Formula; Symmetry; Case; Method; Remark; Enthalpy of formation [eV/atom]
Cd2CrPt2V; No. 160; -; PET-OMat-S (machine-learned potential); not the ground state; 0.18
S4SnW; -; freestanding sheet; PBE; -; -0.29
Hg2SSe; No. 156; -; PET-OMat-S (machine-learned potential); -; -0.15
O6Pb2TiZr; No. 38; -; SevenNet-l3i5 (machine-learned potential); -; -2.36